When GaYI [R-3m] is calculated with r2SCAN+rVV10, the net magnetic moment is 0.0 μB per atom.
We ran r2SCAN+D4 on H₃F₆N [R3] and found that its formation energy is -1.2 eV per atom.
When HfSiTe (hafnium silicon telluride) [P4/nmm] is calculated with r2SCAN+rVV10, harmonic, the lowest optical phonon at Γ (negative if imaginary) by r2SCAN is 65 cm⁻¹, the highest phonon at Γ without the LO shift by r2SCAN is 329 cm⁻¹, the lowest phonon among the waves that double the cell (negative if imaginary) by r2SCAN is 21 cm⁻¹, the most imaginary phonon (negative, or 0 if there is none) by r2SCAN is 0 cm⁻¹, the top of the phonon spectrum by r2SCAN is 340 cm⁻¹ and the mean phonon frequency by r2SCAN is 180 cm⁻¹.
When MgCN₂ (magnesium cyanamide) [R-3m] is calculated with r2SCAN+rVV10, the static dielectric constant is 8.